DFT results

formula; symmetry; case; measured; method; remark; heat of formation [eV atom⁻¹]
cadmium mercury zinc sulfide CdHgZn6S8; P3m1; -; -; PET-OMAD-S (machine-learned potential); -; -0.70
Ca3TiCAs2; P-6m2; -; -; PBEsol; doubtful: it includes the strain energy of another functional's geometry; -0.38
AgInSTe; P1; P1 order with 58% unlike pairs; -; PBE; -; -0.33
vanadium oxide V5O12; C2; -; -; PBE; -; -2.28
ZnSiO3; R32; -; ZnSiO3 (phase not stated): formation enthalpy = -1260 kJ/mol (298 K); r2SCAN; doubtful: it includes the strain energy of another functional's geometry; -2.29
TiSiO4; P2; -; -; SevenNet-0+D3(BJ) (machine-learned potential); -; -2.91
In4Ga4Sb3As5; P3m1; -; -; SCAN; doubtful: it includes the strain energy of another functional's geometry; -0.22
Li2I3; R-3c; -; -; r2SCAN; doubtful: it includes the strain energy of another functional's geometry; -1.08